Formula  Space group  Method  Calculated E_gap [eV]
Sb2OS2  P4/nmm  HSE06  0.5